Computed values

vdW-DF-cx predicts that the antifluorite K2S (111) surface (4.2 Å film) (remark: doubtful) has a calculated band gap of 2.52 eV.
PBEsol predicts that the orthorhombic TiTaSi4 (110) surface (F222) (4.1 Å film) has a work function Φ of 4.19 eV.
PBE+D3 gives the (010) surface of Ga2Te3 (Cc) (6.4 Å film) (remark: doubtful: it includes the strain energy of another functional's geometry) a surface energy σ of 0.44 J/m^2.
HSE06@PBE gives a nanosheet of trigonal PbBrI (P3m1) (3 layers) a calculated smallest valence-to-conduction band gap at the same k-point of 3.045 eV.